DFT results

PBEsol on HSE06 geometries run on 4H-SiC [P63mc], interstitial C next to interstitial O, 4H polytype, charge -1, spin 1/2, about Cs symmetry, nucleus: C with 4 Si at 1.83 to 1.94 Å, 3.13 Å from the atom with the most spin, mean of 2 alike finished: isotropic ¹³C hyperfine coupling a = 26.8 MHz, axial ¹³C hyperfine coupling b (A∥ = a + 2b) = 2.57 MHz, net spin on the atom (in its Voronoi cell) = 0.025 electrons
rev-vdW-DF2 run on Co(iPr-dad)2 adsorbed on Al/Co-terminated CoAl(110), iPr-dad: 1,4-diisopropyl-1,4-diazabutadiene finished: longest Co-N bond length within the adsorbate = 2.03 Å, longest C-N bond length within the adsorbate = 1.52 Å, C-H bond length within the adsorbate = 1.18 Å